Simulation summary

CrRh4 (I4/mmm, #139) was studied in r2SCAN meta-GGA, where its Im ε_inter at ħω = 3 eV equals 21 and its Im ε_inter at ħω = 5 eV equals 4.6. MnCo2PtN (P4/mmm, #123) was studied in r2SCAN meta-GGA, where its intraband plasma frequency equals 3.74 eV, its Fermi velocity vF (rms) equals 3.46 ×10⁵ m/s, its ρ0λ product equals 13.8 ×10⁻¹⁶ Ω m², its lowest free-carrier plasma energy equals 3.41 eV, its largest intraband plasma frequency equals 4.32 eV and its product of bulk resistivity and mean free path (ρ0λ) along the optimal axis equals 10.7 ×10⁻¹⁶ Ω m². Zr3Ru2RhGa3 (P-62m, #189) was studied in r2SCAN meta-GGA, where its σ_abs/V for a small spherical nanoparticle in water at λ = 400–700 nm equals 10 μm²/μm³ and its σ_abs/V for a small spherical nanoparticle in water at λ = 700–1350 nm equals 6.0 μm²/μm³. Cu2NiBS4 (I-4, #82) was studied in r2SCAN meta-GGA, where its sulfur electric field gradient (EFG) asymmetry parameter equals 0.36, its magnitude of e²qQ/h at the S site equals 12.0 MHz and its highest NQR transition frequency for S equals 6.13 MHz. Rb3CrCl7 (P4/mbm, #127) was studied in HSE06 hybrid DFT, where its largest unsigned sphere-projected magnetic moment among chromium sites equals 2.09 μB. CaPdGe (Pnma, #62) was studied in r2SCAN meta-GGA, where its intensity reflection coefficient at 450 nm equals 39 %, its intensity reflection coefficient at 550 nm equals 35 %, its intensity reflection coefficient at 633 nm equals 62 % and its intensity reflection coefficient at 650 nm equals 63 %. Within r2SCAN meta-GGA, LaMg9Ag3 (C2/m) is found to have a bulk elastic modulus of 51 GPa. SrMg8Ir4 (I4/mmm, #139) was studied in r2SCAN meta-GGA, where its 5d orbital population per Ir atom (occupied states) equals 8.6 and its centroid of the occupied Ir 5d PDOS (EF = 0) equals -2.25 eV. Within r²SCAN+rVV10, CaLa2YAs4 (P2/m, #10) is found to have a σ_abs/V for a small spherical nanoparticle in water at λ = 400–700 nm of 14 μm²/μm³ and a σ_abs/V for a small spherical nanoparticle in water at λ = 700–1350 nm of 11 μm²/μm³. Within r2SCAN meta-GGA, V6Mo2Mn (C2/m) is found to have a net magnetization of 0.00 Bohr magnetons per atom. BaGe2As2 (P42mc) was studied in r²SCAN+rVV10 shifted to the HSE06 gap, where its calculated absorption onset relative to the band gap equals 0.87 eV, its direct absorption onset at α = 10 μm⁻¹ equals 1.79 eV, its α_dir(589 nm) equals 17 per μm and its maximum theoretical PV efficiency for a 0.5-micrometer-thick absorber (direct absorption only) equals 11.2 %. Within r2SCAN meta-GGA, Sr3InAlO6 (R-3c, #167) is found to have a pressure derivative of the band gap of 46.3 meV/GPa, a calculated band gap volume deformation potential of -5.66 eV, a calculated volume deformation potential of the minimum direct band gap of -5.05 eV and an incompressibility K of 122 GPa. Within r2SCAN meta-GGA, LaRhZn (C2/m, #12) is found to have a ΔEf of -0.65 eV atom⁻¹. CaLa2CoO6 (P-1, #2) was studied in r²SCAN+U, where its bulk elastic modulus equals 140 GPa. ScMgB4 (Immm, #71) was studied in r2SCAN meta-GGA, where its Im ε_inter at ħω = 3 eV equals 14 and its Im ε_inter at ħω = 5 eV equals 5.0. Tb2SiI2 (P-3m1) was studied in r²SCAN+rVV10, where its electron effective mass m* equals 0.28 m_0. MnPd4Al (C2/m) was studied in r²SCAN + SOC, where its magnetic anisotropy constant K equals 0.21 MJ/m³ and its magnetocrystalline anisotropy (MCA) equals 0.11 meV per magnetic atom. Rb3CeU2Se6 (C2/m, #12) was studied in r²SCAN+rVV10, where its valence band effective density of states Nv at 300 K equals 3.7e+20 cm⁻³, its VB1–VB2 splitting in the spin channel of the VBM equals 0.00 eV and its energy separation between the spin-up and spin-down valence-band maxima equals 2.19 eV. Within r2SCAN meta-GGA, TiIrPd (Cmcm, #63) is found to have an intensity reflection coefficient at 450 nm of 63 %, an intensity reflection coefficient at 550 nm of 59 %, an intensity reflection coefficient at 633 nm of 57 % and an intensity reflection coefficient at 650 nm of 57 %. V2O5 (Pnma, #62) was studied in r²SCAN+rVV10, where its pressure derivative of the band gap equals -24.3 meV/GPa, its calculated band gap volume deformation potential equals 1.04 eV, its calculated volume deformation potential of the minimum direct band gap equals 1.17 eV and its incompressibility K equals 42.6 GPa. When V2O5 (Pmmn) is measured, the bulk modulus is 50 GPa. Na2Cr(CO3)(PO4) (P2_1/m, #11) was studied in HSE06 hybrid DFT, where its calculated bandgap energy equals 5.30 eV. Within r²SCAN+rVV10, CuHgUI6 (C2, #5) is found to have a centroid of the occupied U 5f PDOS (EF = 0) of -0.45 eV, a 5p orbital population per I atom (occupied states) of 5.3 and a centroid of the occupied I 5p PDOS (EF = 0) of -2.84 eV. RbNa(SH)2 (I4/m) was studied in r2SCAN meta-GGA, where its E(VB) − E(VB−1) equals 0.18 eV. Within r2SCAN meta-GGA, Sc4Pd2CuGa (R-3m, #166) (remark: metallic, and in good metals electrons carry most of the heat) is found to have a K/μ of 2.52, a speed of longitudinal sound waves of 5.14 km s⁻¹, a transverse sound velocity of 2.62 km s⁻¹, a mean sound velocity vm of 2.93 km s⁻¹, a Debye characteristic temperature of 334 K and a κ_min of 0.84 W/mK.